DFT results

HISS run on TiNbMo₄Ru₂(112̄0) surface in R3̄m, rhombohedral, film 11.0 angstroms in thickness finished: density of states N(E) averaged over approximately E_F ± 0.2 eV = 0.746 states/eV per atom
DFT-r2SCAN run on ordered W₀.₅Mo₀.₅Pt₂, (110) slab, ca. 8 Å thick, outermost molybdenum exchanged for iron (remark: doubtful) finished: density of states N(E) averaged over approximately E_F ± 0.2 eV = 0.860 states/eV per atom
DFT-HSE06 run on V3Ga2 in P4/mbm, (100) surface, 9.8 Å film finished: density of states N(E) averaged over approximately E_F ± 0.2 eV = 0.509 states/eV per atom
DFT-PBEsol run on HfRhCuAl(110) surface in F4̄3m, cubic, film 6.6 angstroms in thickness finished: density of states N(E) averaged over approximately E_F ± 0.2 eV = 0.568 states/eV per atom
r²SCAN+SOC run on HfTaGaC(112̄0) surface in P3̄m1, trigonal, film 7.9 angstroms in thickness finished: density of states N(E) averaged over approximately E_F ± 0.2 eV = 0.480 states/eV per atom
DFT-HSE06 run on Au₃Ag₇ in C2/m, monoclinic (remark: doubtful) finished: density of states N(E) averaged over approximately E_F ± 0.2 eV = 0.182 states/eV per atom
TM run on ScCl in R-3m, sheet, 2 layers finished: density of states N(E) averaged over approximately E_F ± 0.2 eV = 1.736 states/eV per atom
WC run on LaCuNiGe2 in I-4m2 finished: density of states N(E) averaged over approximately E_F ± 0.2 eV = 0.461 states/eV per atom
vdW-DF3-opt2 run on Ga₅Ge(010) surface in Cmmm, orthorhombic, film 11.9 angstroms in thickness (remark: doubtful) finished: density of states N(E) averaged over approximately E_F ± 0.2 eV = 0.424 states/eV per atom
WC run on Sc₂RuCo in Fm3̄m, cubic finished: density of states N(E) averaged over approximately E_F ± 0.2 eV = 0.626 states/eV per atom, ⟨v_F⟩ = 5.251 10⁵ m/s
DFT-r2SCAN run on Hf₃Mn₂Fe in P4/mmm, tetragonal finished: density of states N(E) averaged over approximately E_F ± 0.2 eV = 0.721 states/eV per atom, spin polarization P close to the Fermi level = -70.95 %, maximum site-projected spin moment = 1.201 Bohr magnetons
DFT-r2SCAN run on Sr₃In₄Ga₂(010) surface in C2/m, monoclinic, film 9.7 angstroms in thickness finished: density of states N(E) averaged over approximately E_F ± 0.2 eV = 0.605 states/eV per atom
vdW-DF3-opt1 run on ordered W₀.₅Mo₀.₅Ge₂(110) surface in P4/mmm, tetragonal, film 7.0 angstroms in thickness finished: density of states N(E) averaged over approximately E_F ± 0.2 eV = 0.764 states/eV per atom
HISS run on FePd₂Cu(100) surface in I4/mmm, tetragonal, film 3.9 angstroms in thickness (remark: doubtful: the cells may be in different spin or electronic states, so their differences needn't come from the stated change) finished: density of states N(E) averaged over approximately E_F ± 0.2 eV = 0.301 states/eV per atom, spin polarization P close to the Fermi level = -18.79 %, maximum site-projected spin moment = 3.669 Bohr magnetons
DFT-HSE06 run on Ru₄Ni₃(001) surface in C2/m, monoclinic, film 22.8 angstroms in thickness finished: density of states N(E) averaged over approximately E_F ± 0.2 eV = 0.676 states/eV per atom
DFT-HSE06 run on Ta₂V₂CN₃(112̄0) surface in P3m1, trigonal, film 7.8 angstroms in thickness finished: density of states N(E) averaged over approximately E_F ± 0.2 eV = 0.270 states/eV per atom
DFT-HSE06 run on Zr2In in P63/mmc finished: density of states N(E) averaged over approximately E_F ± 0.2 eV = 0.796 states/eV per atom
DFT-r2SCAN run on Ta₂Rh₂In, (001) slab, ≈8-Å-thick layer with the outermost Ta substituted by Mo, indices in the ordered crystal's lattice basis finished: density of states N(E) averaged over approximately E_F ± 0.2 eV = 1.357 states/eV per atom
DFT-r2SCAN run on Sc₂ZrGa₂, (101) slab, ≈12-Å-thick layer with the outermost Ga substituted by In, indices in the ordered crystal's lattice basis finished: density of states N(E) averaged over approximately E_F ± 0.2 eV = 1.026 states/eV per atom
r²SCAN+D3(BJ)-ATM+SOC run on Y₆In₅Ga(010) surface in Cmmm, orthorhombic, film 15.6 angstroms in thickness finished: density of states N(E) averaged over approximately E_F ± 0.2 eV = 0.635 states/eV per atom
DFT-r2SCAN run on Ni3B in Cmcm, (100) surface, 6.8 Å film finished: density of states N(E) averaged over approximately E_F ± 0.2 eV = 0.916 states/eV per atom
DFT-PBEsol run on In₃Se₂S₂ in C2/m, monoclinic finished: density of states N(E) averaged over approximately E_F ± 0.2 eV = 0.184 states/eV per atom, Hill-averaged shear modulus G_H = 28.38 GPa, VRH Young's modulus = 70.66 GPa, Poisson's ratio (Voigt–Reuss–Hill average) = 0.245, polycrystalline longitudinal sound velocity = 3.819 km s⁻¹, v_t (polycrystal) = 2.220 km s⁻¹
DFT (LDA) run on VSn2S4Se2 in C2/m, sheet, 1 layer finished: density of states N(E) averaged over approximately E_F ± 0.2 eV = 0.556 states/eV per atom, spin polarization P close to the Fermi level = 79.65 %, maximum site-projected spin moment = 0.984 Bohr magnetons
DFT-r2SCAN run on CrIr₅, (101̄0) slab, ~12 Å thick ({11-20} of the parent hexagonal lattice), outermost Ir replaced by Ni (remark: doubtful: the cells may be in different spin or electronic states, so their differences needn't come from the stated change) finished: density of states N(E) averaged over approximately E_F ± 0.2 eV = 0.948 states/eV per atom